First-principles data

Experiment gives IrO2 (P42/mnm) a formation enthalpy of -58 kcal/mol (298 K). Within PBEsol, rutile IrO$_{2}$ is found to have a formation energy from the elements of -0.9 eV per atom.
Within r2SCAN, PtNi$_{2}$Ti in Fm-3m, #225 is found to have a formation energy from the elements of -0.5 eV per atom.
half-Heusler CoTiAs was studied in PBEsol, where its formation energy from the elements equals -0.9 eV per atom.
IrCu$_{3}$ in Pm-3m, #221 was studied in RPBE (remark: doubtful: it includes the strain energy of another functional's geometry), where its formation energy from the elements equals 0.2 eV per atom.
NbVC in I-4m2, #119 was studied in PBEsol, where its formation energy from the elements equals -0.4 eV per atom.
Within PBE, hexagonal ReB2 in P63/mmc is found to have a formation energy from the elements of -0.4 eV per atom.
YScInN3 in P3m1 was studied in LAK, where its formation energy from the elements equals -1.3 eV per atom.
In the lab, CaSi2 (C12, R-3m) shows a formation enthalpy of -151 kJ/mol (298 K). 3R-CaSi2 in R-3m was studied in WC (remark: doubtful: it includes the strain energy of another functional's geometry), where its formation energy from the elements equals -0.4 eV per atom.
Within revPBE, MoWHfC$_{3}$ in P3m1, #156 (remark: doubtful: it includes the strain energy of another functional's geometry) is found to have a formation energy from the elements of -0.2 eV per atom.
ZrLu$_{2}$B$_{6}$ in R-3m, #166 was studied in PBEsol, where its formation energy from the elements equals -0.9 eV per atom.
Within PBEsol, IrRu in P4/mmm, #123 is found to have a formation energy from the elements of 0.0 eV per atom.
NbWCo6 in P-6m2 was studied in PBEsol, where its formation energy from the elements equals -0.2 eV per atom.
Within PBEsol, TaNbC2 in P4/mmm (1 + 1 superlattice) is found to have a formation energy from the elements of -0.7 eV per atom.
Within r2SCAN, VWC in I-4m2 is found to have a formation energy from the elements of -0.2 eV per atom.
NbVCB in P3m1, #156 was studied in r2SCAN, where its formation energy from the elements equals -0.6 eV per atom.
Al$_{4}$PN$_{3}$ in R3m, #160 was studied in PET-OMat-S (machine-learned potential), where its formation energy from the elements equals -1.0 eV per atom.
CaMg2As2 in P-3m1 was studied in PET-OMAD-S (machine-learned potential), where its formation energy from the elements equals -0.9 eV per atom.
Within PBEsol, Na3Sc2InS6 in C2/m is found to have a formation energy from the elements of -1.5 eV per atom.
RuRhAl2 in P4/mmm (1 + 1 superlattice) was studied in r2SCAN, where its formation energy from the elements equals -1.0 eV per atom.
As measured, Ni3Si (Pm-3m) has a formation enthalpy of -35.5 kcal/mol, or -0.385 eV/atom (298 K). Within LDA, β1-Ni$_{3}$Si is found to have a formation energy from the elements of -0.5 eV per atom.
Within r2SCAN, CuPt in Pmmn, #59 is found to have a formation energy from the elements of -0.1 eV per atom.
Within PBEsol, ZrMoN2 in P-6m2 is found to have a formation energy from the elements of -1.0 eV per atom.
Within r2SCAN, V$_{2}$TaN$_{3}$ in P-6m2, #187 is found to have a formation energy from the elements of -1.3 eV per atom.
Within PBE, SnSi5 in I-4m2 is found to have a formation energy from the elements of 0.1 eV per atom.